DFT results

HSE run on Zr5CoPb3 (P63/mcm), Al substituting for Co, 1 in 4 finished: mean density of states in a window of roughly ±0.4 eV centred on E_F = 0.641 states/eV per atom
HSE12s run on Y2Ge2Bi (P4/mbm), Sn substituting for Bi, 1 in 6 finished: mean density of states in a window of roughly ±0.4 eV centred on E_F = 0.424 states/eV per atom
r²SCAN run on AuZn4Ga (P4/mmm, No. 123), Si replacing Ga (SiGa), 1 in every 4 substituted finished: mean density of states in a window of roughly ±0.4 eV centred on E_F = 0.240 states/eV per atom
GGA-PBEsol run on HfPdGe (P31m) finished: mean density of states in a window of roughly ±0.4 eV centred on E_F = 0.405 states/eV per atom
LDA run on HfIrRhSn (I-4m2, No. 119) (remark: doubtful: the average over energy may be far from the value at the Fermi level itself, and can even change the other way) finished: mean density of states in a window of roughly ±0.4 eV centred on E_F = 0.534 states/eV per atom
GGA-PBEsol run on IrB3 (P6_3/mmc, No. 194), neutral B monovacancy (VB) (4-fold site), cell size N_atoms = 32 finished: mean density of states in a window of roughly ±0.4 eV centred on E_F = 0.440 states/eV per atom
GGA-PBEsol run on Ir3Zn7 (P-1, No. 2) finished: mean density of states in a window of roughly ±0.4 eV centred on E_F = 0.312 states/eV per atom
LDA run on LaVN2 (P31), P substituting for N, 1 in 18 finished: mean density of states in a window of roughly ±0.4 eV centred on E_F = 0.598 states/eV per atom